Computed values

| formula | symmetry | method | real part of the dielectric function at 633 nm | imaginary part of the dielectric constant at a wavelength of 633 nm |
|---|---|---|---|---|
| MgZr3As4 | Cmmm | r²SCAN | 2.7 | 16 |